In2YKCl6 [R3, rhombohedral], R3 ordering, 60% unlike pairs by DFT-HSE06 (remark: doubtful: a label or description may not fit the structure that was computed) -> energy relative to the R3 order with 100% unlike pairs 6.042 meV/atom
NaLiTa2O6 [R3], R3 order with 50% unlike pairs by SG4 -> energy relative to the R3 order with 100% unlike pairs 143.2 meV/atom
HgMgNa2F6 [R3, rhombohedral], R3 ordering, 77% unlike pairs by B3LYP (remark: doubtful: it includes the strain energy of another functional's geometry) -> energy relative to the R3 order with 100% unlike pairs 0.601 meV/atom
In2ScKBr6 [R3, rhombohedral], R3 ordering, 80% unlike pairs by DFT-r2SCAN (remark: doubtful: a label or description may not fit the structure that was computed) -> energy relative to the R3 order with 100% unlike pairs 1.032 meV/atom
Mg2AgO6I [R3], R3 order with 88% unlike pairs by vdW-DF-cx (remark: doubtful: it includes the strain energy of another functional's geometry) -> energy relative to the R3 order with 100% unlike pairs 11.74 meV/atom
YMg2AsO6 [R3, rhombohedral], R3 ordering, 46% unlike pairs by AM05 (remark: doubtful: it includes the strain energy of another functional's geometry) -> energy relative to the R3 order with 100% unlike pairs -24.59 meV/atom
LiSc2BiO6 [R3], R3 order with 12% unlike pairs by DFT-r2SCAN -> energy relative to the R3 order with 100% unlike pairs 64.34 meV/atom
VCr2CdO6 [R3, rhombohedral], R3 ordering, 38% unlike pairs by PET-OMat-S (machine-learned potential) -> energy relative to the R3 order with 100% unlike pairs 4.471 meV/atom
BiLaMg2O6 [R3, rhombohedral], R3 ordering, 50% unlike pairs by HSE12s (remark: doubtful: it includes the strain energy of another functional's geometry) -> energy relative to the R3 order with 100% unlike pairs 69.02 meV/atom
KScBi2O6 [R3], R3 order with 38% unlike pairs by SevenNet-l3i5 (machine-learned potential) -> energy relative to the R3 order with 100% unlike pairs 2.553 meV/atom
TaBi2NaO6 [R3, rhombohedral], R3 ordering, 46% unlike pairs by DFT-r2SCAN -> energy relative to the R3 order with 100% unlike pairs 41.61 meV/atom
MgSnSi2O6 [R-3], R3 order with 25% unlike pairs by r2SCAN+rVV10 -> energy relative to the R3 order with 100% unlike pairs -140.1 meV/atom
ZrPbAl2O6 [R3, rhombohedral], R3 ordering, 23% unlike pairs by DFT-HSE06 (remark: doubtful: it includes the strain energy of another functional's geometry) -> energy relative to the R3 order with 100% unlike pairs 69.02 meV/atom
NbLu2NaO6 [R3, rhombohedral], R3 ordering, 12% unlike pairs by MACE-MPA-0 (machine-learned potential) -> energy relative to the R3 order with 100% unlike pairs 120.8 meV/atom
Pb2NaLiCl6 [R3, rhombohedral], R3 ordering, 38% unlike pairs by DFT-r2SCAN -> energy relative to the R3 order with 100% unlike pairs 19.63 meV/atom
WScMg2O6 [R3, rhombohedral], R3 ordering, 75% unlike pairs by WC (remark: doubtful: it includes the strain energy of another functional's geometry) -> energy relative to the R3 order with 100% unlike pairs 5.175 meV/atom